Computed values

compound	space group	system	theory	remark	result
amorphous Ga-Zn-O with Ga:Zn = 1:2	-	Ga atom (bonded to 4 O at 1.82 to 1.88 Å) (the higher in coupling of 2 such), quenched, defect-free, sample ID 2	DFT-r2SCAN	such values missed their lab check; a learned potential made the glass	⁷¹Ga quadrupole coupling constant (C_Q) 18.8 MHz; quadrupolar asymmetry parameter ηQ 0.27
m-HfO2	-	Cu_Hf, total magnetization (μB): 2 for q = -1, 1 for q = -2, metastable minimum for q = -2	HISS	the spin is unsure; such values missed their lab check	vertical transition energy for radiative electron capture, initial charge state -1 3.55 eV; vertical optical transition energy for electron ionization at q = -2 5.65 eV
cubic AlAs	F-43m, #216	coherent (111) twin boundary, rotational twin	HSE06 on r2SCAN geometries	-	−eΔφ across the fault, going toward the cation face (φ = electrostatic potential) 0.026 eV
TiN(111) with θ(O) = 1 at the next N sites and θ(H) = 1/3 on top of the O	-	reaction Ru(chd)(CO)3 → Ru(chd)(CO)2* + CO (Ru(chd)(CO)3 = tricarbonyl(1,3-cyclohexadiene)ruthenium), supercell area of 0.93 nm²	r2SCAN+rVV10	not checked against measurements	energy of the adsorbed products relative to the separated reactants 0.25 eV; ΔEr for non-interacting reactants going to non-interacting products 0.55 eV; desorption energy of the gaseous by-product 0.29 eV
an isolated pair of neutral Si and Ca atoms	-	lowest electronic state found, spin-unrestricted	scalar-relativistic r2SCAN	-	Nα − Nβ at R = 0.45 Å 0.00; Nα − Nβ at R = 0.5 Å 0.00; Nα − Nβ at R = 0.6 Å 0.00; Nα − Nβ at R = 0.7 Å 0.00; Nα − Nβ at R = 0.8 Å 4; Nα − Nβ at R = 0.9 Å 4
amorphous SiO2 with 4.1 Si-CH3 groups/nm²	-	Si atom (in a molecule with no bond to the surface; bonded to 3 O and C) of intact adsorbed (3-aminopropyl)triethoxysilane, 0.69 nm⁻² coverage	r2SCAN ΔSCF on r2SCAN+rVV10 geometries	not checked against measurements; one small patch, and a learned potential made the glass	core-level Si 2p3/2 binding-energy shift (relative to Si bonded to 3 O and C in gaseous APTES) -0.43 eV; initial-state part of the Si 2p3/2 shift (relative to Si bonded to 3 O and C in gaseous APTES) 0.20 eV; final-state (screening) part of the Si 2p3/2 shift (relative to Si bonded to 3 O and C in gaseous APTES) -0.63 eV
dissociation of an isolated GaH2(NH3) molecule into GaH(NH3) and H⁻ upon capture of a free electron	-	-	B2GP-PLYP-D3(BJ)//ωB97X-D3(BJ)	not checked against measurements	0 K thermochemical threshold energy 1.42 eV
ZrO2(-111) (monoclinic, hydroxylated, bridging OH at 4.5 nm⁻²)	-	C atom (in C6H4N3; bonded to N and 2 C; one of 2 alike) of reacted benzotriazole (split into C6H4N3 (on Zr) and H (on O)), 0.75 nm⁻² coverage	r2SCAN ΔSCF on r2SCAN+rVV10 geometries	its lab check passed, but had no case like this; other products may be lower	C 1s XPS binding energy referred to the vacuum level of the surface before adsorption and calibrated to a single measured peak 290.20 eV
clean (0001) surface of ruthenium	-	reaction Ta(NMe2)5 → C10H29N5Ta* + H* (by C-H scission; Ta(NMe2)5 = pentakis(dimethylamido)tantalum), supercell area of 1.01 nm²	r2SCAN+rVV10	not checked against measurements	reaction energy from the separated reactants to the adsorbed products, with the surface annealed -3.26 eV
aqueous [Ga(C10H12N2O8)]⁻	-	distorted octahedral, singlet, ligand bound by 2 amine N and 4 carboxyl O; ligand, in any protonation state: ethylenediaminetetraacetate	B3LYP-D4/C-PCM with no outer waters	-	smallest bond length r(Ga–O) to a ligand carboxyl group 1.958 Å; longest bonded Ga–O(carboxy) distance 1.992 Å; bond length d(Ga–N) to the amine donor 2.133 Å
the gas-phase dissociation GePhCl3 → GeCl3 + Ph	-	-	r2SCAN-D4//ωB97X-D3(BJ)	not checked against measurements	bond dissociation energy (BDE) at 0 K 3.41 eV
AlN	-	N_Al, M_tot = 1 μ_B at q = -1, M_tot = 2 μ_B at q = -2	DD-r2SCAN	-	(2-/1-) double acceptor level above the valence band 3.62 eV; (2-/1-) double acceptor level below the conduction band 3.03 eV
hexagonal Laves phase MoBe2	-	r2SCAN-relaxed structure	DFT-r2SCAN	-	⟨vF⟩ 4.55 ×10⁵ m/s
β-Ga2O3(010) slab with a fluorinated surface holding 11.6 F per nm²	-	ligand transfer F* + Al(CH3)3 → CH3* + AlF(CH3)2, which hands CH3 to a top Ga atom (originally bonded to 3 F and 2 O), cell area 1.37 nm²	r2SCAN+rVV10	not checked against measurements; a ligand has nearly transferred in the adsorbed state; the surface is metastable, as it has a lower form	adsorption energy of the reactant in the initial state, negative when bound -2.40 eV
bare W(110)	-	reaction C6H6N* + NH3 → aniline + NH2* at a full inhibitor layer of aniline (bound by aniline → C6H6N* + ½ H2; 2.0 per nm²), 1.48 nm² cell	rev-vdW-DF2//r2SCAN+rVV10	r2SCAN+rVV10 missed its lab check on layers' densities and losses; a higher saddle may lie on the way; the reference surface relaxed to a lower form	activation barrier relative to the adsorbed state 0.61 eV; apparent barrier (transition state vs. separated reactants) -0.08 eV
cubic IrAl	Pm-3m, #221	(112) APB, shift vector 1/2[11-1], laterally offset from the ideal fault structure	LDA on r2SCAN geometries	the same calculation in r2SCAN missed its lab check	fault energy per unit area 1053 mJ/m²
amorphous In-Ga-Zn oxide (In:Ga:Zn = 1:3:2)	-	O atom (neighbours Ga at 1.84 Å (which has 4 O), Zn at 1.90 Å (3 O), Zn at 2.13 Å (4 O), In at 2.37 Å (6 O); 3.01 Å from the defect) at an O vacancy (charge +2; the missing O was bonded to 1 In, 1 Ga and 1 Zn; nearest metals Zn at 2.4 Å, In at 2.9 Å, Ga at 3.2 Å, Ga at 3.3 Å and Ga at 3.4 Å)	HSE06 ΔSCF on r2SCAN geometries	not checked against measurements; a learned potential made the glass; without the cell's charged background, about 0.2 eV higher per unit of positive charge	EB(O 1s) − ⟨EB(O 1s, defect-free film)⟩ 0.81 eV
the aqueous equilibrium [Hf(OH)4(H2O)2] + C6H6O2 ⇌ [Hf(C6H4O2)(OH)2(H2O)2] + 2 H2O	-	ligand, in any protonation state: catecholate	ωB97M-V/C-PCM//B3LYP-D4 with no outer waters	not checked against measurements, and ωB97M-V/SMD's mean absolute error on binding constants is 8.1 log units	common logarithm of the reaction equilibrium constant at 25 °C 4.7
ZnInGaO4	R3m	Ca on Ga's site, ordered model, charge -1, no free-carrier scattering, 1e20 defects/cm³	PBEsol (partly with r2SCAN force constants) + T-matrix and Boltzmann transport	the same calculation in r2SCAN missed its lab check on dopants that give free carriers; the defect's scattering is probably a little low; the real, disordered material conducts heat much less well	mean phonon relaxation rate due to defect scattering at 0.5 THz 0.0098 ns⁻¹; mean phonon relaxation rate due to defect scattering at 1 THz 0.16 ns⁻¹; mean phonon relaxation rate due to defect scattering at 1.5 THz 0.88 ns⁻¹; mean phonon relaxation rate due to defect scattering at 2 THz 8.3 ns⁻¹; mean phonon relaxation rate due to defect scattering at 3 THz 30 ns⁻¹; mean phonon relaxation rate due to defect scattering at 4 THz 41 ns⁻¹
OH adlayer on Al-terminated RuAl(100)	-	A = 1.07 nm²	r2SCAN+rVV10//rev-vdW-DF2	not checked against measurements	ΔEf per adsorbate at 0.9 nm^-2 vs. H2O(g) and H2(g), mean -1.34 eV; ΔEf per adsorbate at 3.7 nm^-2 vs. H2O(g) and H2(g), mean -1.56 eV; ΔEf per adsorbate at 5.6 nm^-2 vs. H2O(g) and H2(g), mean -1.54 eV; ΔEf per adsorbate at 7.4 nm^-2 vs. H2O(g) and H2(g), mean -1.44 eV; ΔEf per adsorbate at 14.9 nm^-2 vs. H2O(g) and H2(g), mean -1.23 eV
NH2- and NH-covered beta-phase Si3N4(0001) (6.0 and 6.0 per nm², respectively)	-	surface N atom (bonded to 3 Si, and to Ru of the adsorbate; 1.1 Å below the adsorbate-free surface's top heavy atom) beside the adsorbed product of the step N-H* + RuCp2 → N-Ru(C5H5)* + CpH, 0.67 nm⁻² coverage	r2SCAN on r2SCAN+rVV10 geometries	the product may have lower forms	net Bader charge of the nitrogen atom in the ground state -2.24 e; QTAIM charge of N in the presence of the core hole, including the hole's charge -1.71 e
gaseous NiCl2(thf)	-	name: dichloro(tetrahydrofuran)nickel	ωB97X-D3(BJ)	-	Hirshfeld charge of the nickel atom 0.36 e; per-atom Cl Hirshfeld charge -0.30 e; Hirshfeld charge on the tetrahydrofuran ligand 0.24 e; Hirshfeld spin density on Ni 1.72; Hirshfeld ρs per Cl atom 0.12; Hirshfeld spin population on the tetrahydrofuran ligand 0.05
Si(111) with one H on each top Si atom	-	etch step (*Si)SiF3 + F(g) → *Si• + SiF4(g) (F• breaking the last Si-Si back bond; once the site has reacted with 2 HF), cell area 1.15 nm²	r2SCAN+rVV10	not checked against measurements; its electronic state is in doubt	reaction energy from the separated reactants to the adsorbed products, before desorption -4.79 eV; product desorption energy 0.20 eV
HCHO adsorbed on bare Ir(111)	-	coverage 0.98 per nm², intact	r2SCAN+rVV10	at best metastable, as a reacted form is lower in r2SCAN+rVV10	slab deformation energy 0.15 eV; adsorbate preparation energy 2.07 eV; interaction energy of the strained adsorbate and surface in the distortion/interaction analysis -3.39 eV; nonlocal dispersion contribution to the adsorption energy -0.27 eV; adsorption-induced change in zero-point energy 0.10 eV; largest harmonic wavenumber of the adsorbed species 3085 cm^-1